Simulation summary

Formula; Symmetry; Case; Functional; Result; observed
TiWS2Se2; -; ultrathin sheet; GGA-PBE; density of states within about 0.2 eV of the Fermi level 0.544 states/eV per atom; -
Cu2TeBr2; Pmmm; -; LDA; density of states within about 0.2 eV of the Fermi level 0.739 states/eV per atom; -
Ag7In3; P3m1; (0001) biaxial strain, ε = -1.5%; PBE+D3(BJ)+SOC; density of states within about 0.2 eV of the Fermi level 0.324 states/eV per atom; -
cadmium silicon phosphide; R3m; -; rev-vdW-DF2; "density of states within about 0.2 eV of the Fermi level 0.272 states/eV per atom; mean Fermi velocity 3.412 10⁵ m/s"; -
Ru3Co; Pmm2; lattice fixed to that of Ru3Ir; GGA-PBEsol; "density of states within about 0.2 eV of the Fermi level 1.096 states/eV per atom; spin polarisation near the Fermi level 0.10 %; largest spin moment on one atom 0.734 μB"; -
face-centered cubic silver; -; pressure: 1.5 GPa; LDA; "density of states within about 0.2 eV of the Fermi level 0.261 states/eV per atom; mean Fermi velocity 14.23 10⁵ m/s; Drude plasma energy (mean over directions) 9.271 eV; resistivity times mean free path, ρλ (mean over directions) 8.259 10⁻¹⁶ Ω m²"; Ag (Fm-3m) at ambient pressure: plasma energy = 9.02 eV (Drude fit to optical data)
fcc palladium; -; -; LDA; "density of states within about 0.2 eV of the Fermi level 2.121 states/eV per atom; mean Fermi velocity 2.971 10⁵ m/s"; -
TiMo3N4; P-6m2; (11-20)-plane biaxial strain: +3%, cell clamped out of plane; GGA-PBE; "density of states within about 0.2 eV of the Fermi level 0.467 states/eV per atom; energy relative to the unstrained cell 41.49 meV/atom; mean in-plane stress, positive in tension 20.83 GPa"; -